First-principles data

GGA-PBEsol gives the (1 0 0) surface of tetragonal Cd3Hg2S4Se (space group I-4m2, no. 119) (8.3 Å film) an electron affinity χ of 4.6 eV.
GGA-PBEsol gives the (0 1 0) surface of monoclinic ordered NaCl0.8Br0.2 (space group C2/m, no. 12) (6.0 Å film) an electron affinity χ of 2.0 eV.
HISS gives the (0 0 1) surface of orthorhombic silver(I) selenide (space group Pnma, no. 62) (13.8 Å film) an electron affinity χ of 5.3 eV.
Experimentally, SnO (P4/nmm) has an electron affinity of 3.8 eV (printed film about 4 nm thick, UPS). LDA predicts that a two-dimensional structure of tetragonal stannous oxide (2 layers) has an electron affinity χ of 3.9 eV.
rVV10 gives a two-dimensional structure of trigonal TiP2O6F2 (space group P-3, no. 147) (2 layers) an electron affinity χ of 5.4 eV.
r²SCAN+rVV10 predicts that a two-dimensional structure of monoclinic Nb2Mo2S3Se5 (space group Cm, no. 8) (1 layer) (remark: doubtful) has an electron affinity χ of 5.7 eV.
r²SCAN+D3(BJ) predicts that the (1 1 0) surface of Nowotny–Juza lithium zinc arsenide (4.2 Å film) has an electron affinity χ of 2.4 eV.
HSE12 predicts that the (1 0 0) surface of tetragonal barium peroxide (space group I4/mmm, no. 139) (3.8 Å film) has an electron affinity χ of 1.1 eV.
LDA predicts that a sheet of W5S7Se3 (space group Cm) (2 layers) (remark: doubtful) has an electron affinity χ of 4.1 eV.
GGA-PBEsol predicts that the (001) surface of Sn2Si5 (space group C2/m) (9.2 Å film, hydrogen-capped) has an electron affinity χ of 4.1 eV.
r²SCAN gives the (10-10) surface of rhombohedral sodium azide (space group R-3m, no. 166) (10.5 Å film) an electron affinity χ of 2.1 eV.
LDA predicts that the (0 1 0) surface of monoclinic CdSbO2Cl (space group P2_1/m, no. 11) (8.0 Å film) has an electron affinity χ of 3.8 eV.
GGA-PBEsol predicts that the (11-20) surface of trigonal barium titanium selenide (space group P3m1, no. 156) (4.5 Å film) has an electron affinity χ of 3.4 eV.
HSEsol predicts that the (0 1 0) surface of monoclinic Hg3SSe2 (space group Cc, no. 9) (6.4 Å film) has an electron affinity χ of 4.5 eV.
GGA-PBEsol predicts that the (1 0 0) surface of orthorhombic ZrTaN3 (space group Pnma, no. 62) (11.4 Å film) has an electron affinity χ of 5.3 eV.
vdW-DF-C09 gives the (11-20) surface of rhombohedral ordered Cd0.8Zn0.2O (space group R3m, no. 160) (3.5 Å film) an electron affinity χ of 4.0 eV.
GGA-PBEsol predicts that the (0 1 0) surface of monoclinic Sr2ZnNBi (space group P2_1/m, no. 11) (8.4 Å film) has an electron affinity χ of 2.9 eV.
GGA-PBEsol predicts that a neutral oxygen vacancy defect in a sheet of aluminium oxychloride (24-atom cell) has an electron affinity χ of 4.1 eV.
HSE predicts that S substituting for O (3-fold site) in a sheet of MnTeMoO6 (1 in 24) (remark: not the ground state; doubtful) has an electron affinity χ of 4.6 eV.
GGA-PBEsol gives the (0 1 0) surface of orthorhombic ytterbium(II) bromide (space group Pbcn, no. 60) (8.1 Å film) an electron affinity χ of 2.9 eV.
HISS gives the (1 0 0) surface of orthorhombic MgNb2S4 (space group Pnnm, no. 58) (5.7 Å film) an electron affinity χ of 3.7 eV.
PBEsol+D3(BJ) predicts that the (1 1 0) surface of orthorhombic InGaAsSb (space group P222_1, no. 17) (17.3 Å film) has an electron affinity χ of 4.1 eV.
TASK gives a two-dimensional structure of monoclinic Bi2SSeI2 (space group Pm, no. 6) (3 layers) (remark: doubtful) an electron affinity χ of 3.9 eV.
vdW-DF-C09 predicts that a (001) film of SrCo4Ge6 (about 8 Å thick (on the ordered crystal's own axes)) has an electron affinity χ of 4.2 eV.